Computed values

[HSE06 hybrid DFT] Li2OsCl6 [R-3], sheet, 2 layers (remark: doubtful): electron affinity = 5.79 eV
[DFT (PBEsol)] Rh6Co2Ru [Immm, orthorhombic]: calculated band gap = 0.00 eV
[DFT (PBEsol)] Sn2Sr5, thin (001)-oriented layer, thickness ≈ 8 Å, Pb substituted for the outermost Sn: ionization potential = 3.00 eV
[DFT (PBEsol)] Tl2MgSiSe4(100) [I-42m, tetragonal], film thickness 11.9 Å: calculated smallest direct gap = 0.846 eV
[r2SCAN meta-GGA] Au8PdMg2(110) [C2/m, monoclinic], film thickness 3.9 Å (remark: doubtful: the cells may differ in a second way, such as a distortion that only some of them made, so their differences needn't come from the stated change): density of states within about 0.2 eV of the Fermi level = 0.320 states/eV per atom
[r2SCAN meta-GGA] AgCo(11-20) [P3m1, trigonal], film thickness 4.0 Å: density of states within about 0.2 eV of the Fermi level = 0.471 states/eV per atom, largest spin moment on one atom = 2.088 μB
[PBEsol+SOC] Te4O9 [R-3, rhombohedral], Mg at the Te position (Mg_Te) (6-fold site), 1/8 substitution (remark: doubtful: the moment doesn't fit the electron count, so bands are partly filled on this k-mesh): net spin moment of the cell = 2.527 μB, largest spin moment on one atom = 0.210 μB, largest orbital moment on one atom, in size = 0.002 μB
[AM05] Ga4Cu2NiSr(10-10) [R-3m, rhombohedral], film thickness 5.9 Å (remark: doubtful: it includes the strain energy of another functional's geometry): surface energy = 1.27 J/m²